First-principles data

Cerium on the lithium site in ferroelectric lithium niobate (space group R3c) was studied in DD-RSH-CAM (remark: this charge state isn't settled), where its nearest-neighbour Ce–O distance, charge state +1 equals 2.25 angstrom, its off-center distance of the Ce dopant, charge state +1 equals 0.57 angstrom, its nearest-neighbour Ce–O distance, charge state -3 equals 2.22 angstrom and its off-center distance of the Ce dopant, charge state -3 equals 0.59 angstrom.